Formula & System & Method & Shortest interfacial O-W bond, adsorbate O to substrate W [Å] \\
\hline
EtOH adsorbed on W(110), with half a layer of O in threefold hollows (2×1) & coverage 0.88 per nm², intact & rev-vdW-DF2 & 2.37 \\